Formula	System	Functional	Remark	Result
interstitial Ga near the interface of amorphous SiO2 on amorphous InGaZnO4 (model 2)	0.9 Å into the amorphous InGaZnO4 from interface 2, bonded to 5 O at charge +3, bonded to 3 O + 1 Si at charge +1	TASK	one site in one model; the glass itself may hold the carrier; includes a wider rearrangement of the stack; not converged with the cell's size; an unsure charge correction; the same calculation in HSE06 missed its lab check	thermodynamic transition level ε(+3/+1) relative to the valence band maximum of amorphous InGaZnO4 1.96 eV
interstitial O near the a-HfO2/a-InGaZnO4 interface	within amorphous InGaZnO4, 4.5 Å off interface 2, attached to 2 O in charge state q = +2, to 1 In and 2 Zn in charge state q = -2	HSE06	one site in one model; not converged with the cell's size; this method missed its lab check	thermodynamic transition level ε(+1/0) relative to the valence band maximum of amorphous InGaZnO4 1.40 eV; E_CBM(a-InGaZnO4) − ε(+1/0) 1.22 eV; thermodynamic transition level ε(+1/0) relative to the valence band maximum of amorphous HfO2 0.85 eV; E_CBM(a-HfO2) − ε(+1/0) 4.70 eV
N substituting for O, with H added, near the a-Al2O3/a-InGaZnO4 interface	depth in a-InGaZnO4 = 6.5 Å, relative to interface 1	HISS	one site in one model; a metastable level in HSE06; the passivant doesn't stay bonded at the defect; includes a wider rearrangement of the stack; an unsure charge correction; the same calculation in HSE06 missed its lab check	thermodynamic transition level ε(+4/+3) relative to the valence band maximum of amorphous InGaZnO4 2.39 eV